First-principles data

[r²SCAN+rVV10] KZnF3(100) [Pm-3m] grown on CuI(110) [F-43m]: work of separation = 0.284 J/m², shortest film–substrate distance = 2.11 Å, interface dipole = 0.152 eV
[DFT-r2SCAN] FeTi on a-Al2O3 (remark: a learned potential made the glass): Φm of the separated electrode = 3.32 eV, unrelaxed work of separation = 3.14 J/m²
[r²SCAN with HSE06 band edges] CdS(10-10)/TiAl interface (remark: this method failed a lab check: a barrier's change between two contacts on one III–V crystal; this method failed a lab check: a barrier's change between two nitrides or other such compounds on Si or Ge): Schottky barrier height for electrons = 0.0500 eV, Schottky barrier height for holes = 2.11 eV
[r²SCAN+rVV10] AlF3(01-12) [R-3c] grown on BAs(110) [F-43m]: work of separation = 0.680 J/m², shortest film–substrate distance = 1.52 Å, interface dipole = 0.592 eV
[r²SCAN+rVV10] TaB(010) [Cmcm] grown on BeTe(110) [F-43m]: shortest film–substrate distance = 2.09 Å, interface dipole = 0.0598 eV
[HSE06 + spin-orbit coupling] interface of InxGa1−xAs (x = 0.5) with Al0.25Ga0.75As0.625Sb0.375, coherently strained to (001)-oriented In0.25Al0.75As: electron barrier from In0.5Ga0.5As into Al0.25Ga0.75As0.625Sb0.375 = 0.611 eV, hole barrier from In0.5Ga0.5As into Al0.25Ga0.75As0.625Sb0.375 = -0.213 eV, calculated bandgap of In0.5Ga0.5As = 0.727 eV, calculated bandgap of Al0.25Ga0.75As0.625Sb0.375 = 1.12 eV
[r²SCAN+rVV10 with HSE06 band edges] InP(110) [F-43m]/Bi2Al4O9(100) [Pbam] heterojunction: hole barrier from InP into Bi2Al4O9 = 1.84 eV, electron barrier from Bi2Al4O9 into InP = -0.637 eV
[DFT-r2SCAN] Ti2Ge in No. 140: shear modulus G = 100 GPa, modulus of elasticity in tension = 242 GPa
[r²SCAN+rVV10] TiSb2(110) [I4/mcm] grown on Fe3C(110) [Pnma]: work of separation = 2.62 J/m², shortest film–substrate distance = 2.10 Å, Φ(TiSb2) − Φ(Fe3C) = 0.209 eV
[r²SCAN with HSE06 band edges] RhSi on InAs(110) (remark: this method failed a lab check: a barrier's change between two contacts on one III–V crystal; this method failed a lab check: a barrier's change between two nitrides or other such compounds on Si or Ge): Schottky barrier height for electrons = -0.391 eV, Schottky barrier height for holes = 0.640 eV
[r²SCAN+rVV10] BaS(100) [Fm-3m] grown on Ba2NF(10-14) [R-3m]: work of separation = 0.411 J/m², shortest film–substrate distance = 2.77 Å, interface dipole = 0.388 eV
[r²SCAN+rVV10 with HSE06 band edges] monolayer MoTeS stacked on monolayer MoxW1−xS2 (x = 0.25) (remark: this method failed a lab check: barrier for holes): hole barrier from Mo0.25W0.75S2 into MoTeS = 0.237 eV